First-principles data

Task: estimate the DFT (r2SCAN) result for Sn7Co5 (I4mm, tetragonal).
Answer: theoretical band gap 0.00 eV

Task: estimate the hybrid DFT (HSE06) result for PbBaI4 (C2/m, monoclinic).
Answer: theoretical band gap 3.36 eV

Task: estimate the hybrid DFT (HSE06) result for Bi2SeS2 (R3m).
Answer: theoretical band gap 1.13 eV

Q: What does hybrid DFT (HSE06) give for AgCuZnSnTe4 (I-4)?
A: The theoretical band gap is 0.43 eV.

Q: What does r2SCAN+rVV10 give for BaBS3 (P21/c, monoclinic)?
A: The theoretical band gap is 2.64 eV.

Task: estimate the an optimally tuned hybrid with spin-orbit coupling result for La5B4N9 (Pbcm, orthorhombic).
Answer: theoretical band gap 2.28 eV

Q: What does hybrid DFT (HSE06) give for RbGdO2 (R-3m)?
A: The theoretical band gap is 4.95 eV.

Q: What does hybrid DFT (HSE06) give for C6H9AsO6 (R3c, rhombohedral)?
A: The theoretical band gap is 6.31 eV.

Task: estimate the DFT (r2SCAN) result for NbSi15B8P8 (C2, monoclinic).
Answer: theoretical band gap 0.21 eV

Task: estimate the hybrid DFT (HSE06) result for GeSi2Se6 (C2/c, monoclinic).
Answer: theoretical band gap 2.08 eV

Task: estimate the hybrid DFT (HSE06) result for Cu2Zr4N (Fd-3m, cubic).
Answer: theoretical band gap 0.00 eV

Task: estimate the HSEsol result for ZnCd8Hg3S12 (P1, triclinic).
Answer: theoretical band gap 1.63 eV

Task: estimate the hybrid DFT (HSE06) result for tetragonal tungsten bronze Nb5Ba3O15.
Answer: theoretical band gap 0.00 eV

Q: What does hybrid DFT (HSE06) give for RbBC4N4 (I41/a, tetragonal)?
A: The theoretical band gap is 7.22 eV.

Q: What does r2SCAN0 give for Sc8SbSi7O28 (Cm)?
A: The theoretical band gap is 3.21 eV.

Q: What does DFT (r2SCAN) give for Au3NiO6 (Cmmm, orthorhombic)?
A: The theoretical band gap is 0.00 eV.